Computed values

Calculations on the point defect Cl_O in BaMnCO3F2 [P63/m] (1 in 18) with mBEEF (remark: doubtful: it includes the strain energy of another functional's geometry) yield a substitution energy of 4.76 eV. With r2SCAN, we obtain for the (001) surface of magnesium zinc oxide Mg2ZnO3 [P4/nmm] (12.7 Å film) a theoretical smallest direct gap of 3.247 eV. With LDA, we obtain for the (110) surface of Co [Fm-3m] (11.0 Å film) a work function of 4.78 eV. Experimentally, Co (fcc, Fm-3m) has a work function of 5 eV. With HSE06, we obtain for Lu2O3 (lutetium oxide) [R-3c] a theoretical smallest direct gap of 5.862 eV. Experiment gives Lu2O3 (cubic, Ia-3) a band gap of 5.8 eV.